Calculated properties

[vdW-DF-cx] Hf6TiN7 [R-3m], Zr substituting for Hf (site 1 of 3), 16.7% Zr: density of states N(E) averaged over approximately E_F ± 0.4 eV = 0.322 states/eV per atom
[DFT-PBEsol] Ir [C2/m], neutral N interstitial, 27-atom cell: density of states N(E) averaged over approximately E_F ± 0.4 eV = 0.986 states/eV per atom
[MS1] Ti8C5 [R-3m, No. 166], iridium substituting for titanium (3-fold site), 1 in 16: density of states N(E) averaged over approximately E_F ± 0.4 eV = 0.489 states/eV per atom
[DFT-r2SCAN] Ti2MoSi2 [P4/mbm, No. 127], chromium substituting for molybdenum, 1 in 6: density of states N(E) averaged over approximately E_F ± 0.4 eV = 0.471 states/eV per atom
[DFT-HSE06] HfTi2Al4 [I4/mmm, No. 139], lead substituting for aluminum, 1 in 16: density of states N(E) averaged over approximately E_F ± 0.4 eV = 0.490 states/eV per atom
[DFT-HSE06] Sr3Pd3Si [P-1, No. 2], neutral strontium vacancy (next to 5 Pd and 3 Si), 28-atom cell: density of states N(E) averaged over approximately E_F ± 0.4 eV = 0.368 states/eV per atom
[HISS] CuRh2O4 [Fd-3m, No. 227], fluorine substituting for oxygen, 1 in 16: density of states N(E) averaged over approximately E_F ± 0.4 eV = 0.001 states/eV per atom, net magnetic moment of the simulation cell (spin only) = 3 Bohr magnetons, maximum local spin moment = 0.798 Bohr magnetons
[DFT-r2SCAN] MoSi2C3 [P63mc, No. 186], phosphorus substituting for carbon (next to 3 Mo and 1 Si), 1 in 24: density of states N(E) averaged over approximately E_F ± 0.4 eV = 0.300 states/eV per atom
[DFT-HSE06] Ag7Cu2 [C2/m, No. 12]: density of states N(E) averaged over approximately E_F ± 0.4 eV = 0.232 states/eV per atom
[DFT-r2SCAN] Ta2Ni3Zn [P63/mmc, No. 194], tungsten substituting for tantalum, 1 in 12: density of states N(E) averaged over approximately E_F ± 0.4 eV = 1.029 states/eV per atom
[HSEsol] Y6In5Ga [C2/m]: density of states N(E) averaged over approximately E_F ± 0.4 eV = 0.440 states/eV per atom
[DFT-PBEsol] BaPtIrGe2 [I-4m2, No. 119], neutral germanium vacancy, 25-atom cell: density of states N(E) averaged over approximately E_F ± 0.4 eV = 0.382 states/eV per atom
[DFT-PBEsol] CrRh2 [I41/amd, No. 141]: density of states N(E) averaged over approximately E_F ± 0.4 eV = 1.042 states/eV per atom, spin polarisation in the vicinity of the Fermi level = 27.93 %, shear modulus (VRH average) = 159.6 GPa, E_VRH = 395.7 GPa, single-crystal elastic constant C11 = 416.5 GPa, single-crystal elastic constant C12 = 191.5 GPa
[DFT-PBEsol] CoFe [P-3m1, No. 164], manganese substituting for cobalt (site 2 of 3), 1 in 18: density of states N(E) averaged over approximately E_F ± 0.4 eV = 0.822 states/eV per atom, spin polarisation in the vicinity of the Fermi level = -42.95 %, net magnetic moment of the simulation cell (spin only) = 79.06 Bohr magnetons, maximum local spin moment = 2.724 Bohr magnetons
[DFT-HSE06] SrCa5Ag6 [P2/m, No. 10], neutral calcium vacancy (site 2 of 3), 24-atom cell: density of states N(E) averaged over approximately E_F ± 0.4 eV = 0.488 states/eV per atom
[DFT-PBEsol] Zr2Co6B [Fm-3m]: density of states N(E) averaged over approximately E_F ± 0.4 eV = 0.842 states/eV per atom, spin polarisation in the vicinity of the Fermi level = -20.81 %, maximum local spin moment = 0.442 Bohr magnetons